{"compound": "2H-molybdenum diselenide", "system": "silicon interstitial defect (Siᵢ)", "method": "DD-RSH-CAM", "minimum Si–Mo interatomic distance in charge state 0 [angstrom]": 2.25, "minimum Si–Se interatomic distance in charge state -2 [angstrom]": 2.10}